Computed values

## monoclinic K2GaBC2 (#12)
AM05 results
remark: doubtful: it includes the strain energy of another functional's geometry
mixing energy relative to KBC and KGaC in the P63/mmc structure: 102.9 meV per atom

## orthorhombic K4Ga3BC4 (#44)
r²SCAN results
remark: doubtful: the cell and its end members may not have kept one structure
mixing energy relative to KBC and KGaC in the P63/mmc structure: 116.7 meV per atom